Calculated properties

crystal	theory	remark	result	observed
Mo(100)–monolayer ZrS2 interface	r2SCAN+rVV10 with HSE06 band edges	the sheet didn't stay whole; this method failed a lab check: a barrier's change between two contacts, against spectra	Ec − EF at the interface 0.598 eV; EF − Ev at the interface 1.39 eV	-
hexagonal WSe2(0001) contacted by orthorhombic V2B3(010)	r2SCAN+rVV10 with HSE06 band edges	this method failed a lab check: a barrier's change between two metals on one substrate	Ec − EF at the interface 0.449 eV; EF − Ev at the interface 0.967 eV	-
rhombohedral CuCrO2(1-102) contacted by tetragonal SrNb4O6(001)	r2SCAN+rVV10 with HSE06 band edges	this method failed a lab check: a barrier's change between two metals on one substrate	Ec − EF at the interface 1.45 eV; EF − Ev at the interface 1.81 eV	-
orthorhombic ZrO2(100) contacted by cubic NiAl(110), coincidence cell 2	r2SCAN+rVV10 with HSE06 band edges	this method failed a lab check: a barrier's change between two metals on one substrate	Ec − EF at the interface 1.20 eV; EF − Ev at the interface 4.30 eV	-
Fm-3m Pt(110) on F-43m GaN(110)	r2SCAN+rVV10 with HSE06 band edges	this method failed a lab check: a barrier's change between two metals on one substrate	Ec − EF at the interface 1.24 eV; EF − Ev at the interface 1.77 eV	Pt on GaN: Schottky barrier for electrons = 1.1 eV ((0001) face, chemically cleaned, air-exposed surface, I-V), Schottky barrier for holes = 0.49 eV (p-GaN, conventionally cleaned, Au-capped Pt, effective barrier, ideality factor about 2, forward I-V)
trigonal Mg4Ta2O9(0001) contacted by rhombohedral Bi(0001)	r2SCAN+rVV10 with HSE06 band edges	this method failed a lab check: a barrier's change between two metals on one substrate	Ec − EF at the interface 3.21 eV; EF − Ev at the interface 2.67 eV	-
rhombohedral CaCN2(01-12) contacted by monoclinic NbAs2(10-1)	r2SCAN+rVV10 with HSE06 band edges	this method failed a lab check: a barrier's change between two metals on one substrate	Ec − EF at the interface 3.28 eV; EF − Ev at the interface 1.57 eV	-
Fm-3m YSe(100) on F-43m InAs(100)	r2SCAN+rVV10 with HSE06 band edges	this method failed a lab check: a barrier's change between two metals on one substrate	Ec − EF at the interface -0.530 eV; EF − Ev at the interface 0.821 eV	-
monoclinic Bi2O3(10-1) contacted by cubic Al(111), coincidence cell 3	r2SCAN+rVV10 with HSE06 band edges	this method failed a lab check: a barrier's change between two metals on one substrate	Ec − EF at the interface 0.937 eV; EF − Ev at the interface 2.12 eV	-
P63/mmc La(0001) on F-43m AlAs(110)	r2SCAN+rVV10 with HSE06 band edges	this method failed a lab check: a barrier's change between two metals on one substrate	Ec − EF at the interface 0.695 eV; EF − Ev at the interface 1.29 eV	-
cubic LaP(100) contacted by hexagonal Mo2GaC(0001)	r2SCAN+rVV10 with HSE06 band edges	this method failed a lab check: a barrier's change between two metals on one substrate	Ec − EF at the interface -0.500 eV; EF − Ev at the interface 0.574 eV	-
P-6m2 WC(11-20) on Pnma SrCO3(100)	r2SCAN+rVV10 with HSE06 band edges	this method failed a lab check: a barrier's change between two metals on one substrate	Ec − EF at the interface 2.23 eV; EF − Ev at the interface 4.17 eV	-
cubic BaZrO3(100) contacted by cubic TiN(100), coincidence cell 2	r2SCAN+rVV10 with HSE06 band edges	this method failed a lab check: a barrier's change between two metals on one substrate	Ec − EF at the interface 0.390 eV; EF − Ev at the interface 4.29 eV	-
Imm2 Cu2GeTe3(010) on Fm-3m MgSe(100)	r2SCAN+rVV10 with HSE06 band edges	this method failed a lab check: a barrier's change between two metals on one substrate	Ec − EF at the interface 1.36 eV; EF − Ev at the interface 1.17 eV	-
Fm-3m Pt(110) on Pnnm RuAs2(010), fit 2	r2SCAN+rVV10 with HSE06 band edges	this method failed a lab check: a barrier's change between two metals on one substrate	Ec − EF at the interface 0.0678 eV; EF − Ev at the interface 0.930 eV	-
cubic PbTiO3(100) contacted by cubic TiC(100)	r2SCAN+rVV10 with HSE06 band edges	this method failed a lab check: a barrier's change between two metals on one substrate	Ec − EF at the interface 0.626 eV; EF − Ev at the interface 2.08 eV	-
orthorhombic LaRhO3(100) contacted by cubic Pd(110)	r2SCAN+rVV10 with HSE06 band edges	this method failed a lab check: a barrier's change between two metals on one substrate	Ec − EF at the interface 1.15 eV; EF − Ev at the interface 0.992 eV	-
Im-3m Nb(110) on R3m MoS2(0001)	r2SCAN+rVV10 with HSE06 band edges	this method failed a lab check: a barrier's change between two metals on one substrate	Ec − EF at the interface 0.626 eV; EF − Ev at the interface 0.785 eV	-
orthorhombic PdP2O6(210) contacted by rhombohedral Ni3S2(10-11)	r2SCAN+rVV10 with HSE06 band edges	this method failed a lab check: a barrier's change between two metals on one substrate	Ec − EF at the interface 2.21 eV; EF − Ev at the interface 1.74 eV	-
a-B0.5Hf0.5O1.27N0.32/GaN stack	r2SCAN with hybrid band edges	a learned potential made the glass; this method failed a lab check: barrier for electrons	conduction band discontinuity ΔEc (positive if higher in B0.5Hf0.5O1.27N0.32) 2.22 eV	-
BaSi6/SiGe(100)	r2SCAN with HSE06 band edges	-	Ec − EF at the interface 0.982 eV; EF − Ev at the interface 0.0521 eV	-
cubic HfPdSn(110) contacted by cubic YAg(110)	r2SCAN+rVV10 with HSE06 band edges	this method failed a lab check: a barrier's change between two metals on one substrate	Ec − EF at the interface 0.273 eV; EF − Ev at the interface 0.307 eV	-
Sc5Si3/Si(111)	r2SCAN with HSE06 band edges	-	Ec − EF at the interface 0.167 eV; EF − Ev at the interface 0.952 eV	-
Cmce Ga(001) on Fd-3m C(111)	r2SCAN+rVV10 with HSE06 band edges	this method failed a lab check: a barrier's change between two metals on one substrate	Ec − EF at the interface 3.86 eV	-